- gaseous C2F4, name: tetrafluoroethylene: B2GP-PLYP-D3(BJ)//ωB97X-D3(BJ) (remark: not checked against measurements; the ion is at best metastable) anion vertical detachment energy 1.94 eV
- gaseous IrCp(C2H4)(CO), name: carbonyl(cyclopentadienyl)(ethylene)iridium: ωB97M-V//ωB97X-D3(BJ) (remark: not checked against measurements; the ion is at best metastable) anion vertical detachment energy 0.65 eV